Calculated properties

η-AuSn4 [Ccce] (+1.6% uniaxial strain along [100]) was studied in PET-OMAD-S (machine-learned potential), where its min. optical phonon freq. at Γ (imag. as negative) equals 32.75 cm-1. Within hybrid DFT (HSE06), tetragonal TiCoPtGa [I-4m2] (at 2 GPa) is found to have a min. optical phonon freq. at Γ (imag. as negative) of 145.7 cm-1. Within DFT (r2SCAN), rhombohedral RbScTe2 [R-3m] (-1% uniaxial strain along [1-100]) is found to have a min. optical phonon freq. at Γ (imag. as negative) of 67.35 cm-1, an average high-frequency dielectric constant of 6.919 and a direction-averaged n(0) of 2.630. Within DFT (r2SCAN), AgCuGa2O4 [P-6m2] (-2.4% biaxial strain in the (0001) plane) is found to have a min. optical phonon freq. at Γ (imag. as negative) of 44.19 cm-1. Within MACE-MPA-0 (machine-learned potential), wurtzite-kesterite Ag2ZnSiS4 is found to have a min. optical phonon freq. at Γ (imag. as negative) of 28.67 cm-1. Within DFT (r2SCAN), trigonal MgCd3Hg2S6 [P3m1] (+0.8% uniaxial strain along [11-20]) is found to have a min. optical phonon freq. at Γ (imag. as negative) of 20.22 cm-1. Within DFT (LDA), tetragonal SrZn2GaSi [I4mm] is found to have a min. optical phonon freq. at Γ (imag. as negative) of 82.29 cm-1. rhombohedral In5As2P3 [R3m] was studied in GFN1-xTB (tight binding), where its min. optical phonon freq. at Γ (imag. as negative) equals 16.54 cm-1. orthorhombic Ag5Pt [Pmmm] was studied in DFT (r2SCAN), where its min. optical phonon freq. at Γ (imag. as negative) equals 45.19 cm-1. trigonal Ti2SiGe3 [P3m1] was studied in DFT-PBEsol, where its min. optical phonon freq. at Γ (imag. as negative) equals -48.64 cm-1. beta-PtO2 (-4.5% uniaxial strain along [001], other dimensions held) was studied in DFT (r2SCAN), where its min. optical phonon freq. at Γ (imag. as negative) equals 182.2 cm-1. Within PET-OMAD-S (machine-learned potential), tetragonal K2H2S [I4/mmm] is found to have a min. optical phonon freq. at Γ (imag. as negative) of -151.9 cm-1. Within DFT (r2SCAN), NiAs-type CrS [P6_3/mmc] (on the lattice of NbS) (remark: doubtful) is found to have a min. optical phonon freq. at Γ (imag. as negative) of 114.7 cm-1. orthorhombic CsPbBr3 [Cmcm] was studied in DFT-PBEsol, where its min. optical phonon freq. at Γ (imag. as negative) equals 24.16 cm-1, its average high-frequency dielectric constant equals 4.254 and its direction-averaged n(0) equals 2.062. AgZn2AlTe4 [I-42m] (at 1.5 GPa) was studied in PET-MAD-S 1.6+D3(BJ) (machine-learned potential), where its min. optical phonon freq. at Γ (imag. as negative) equals 37.46 cm-1. Within DFT-PBEsol, monoclinic In3BP3As [Cm] is found to have a min. optical phonon freq. at Γ (imag. as negative) of 34.18 cm-1.